First-principles data

Formula	Space group	Method	Mean electron mass [m_e]
Na₃FeSe₃	P2₁/c, monoclinic	r²SCAN	18.00
C8H6F3IO6S	P-1	r2SCAN+rVV10	3.50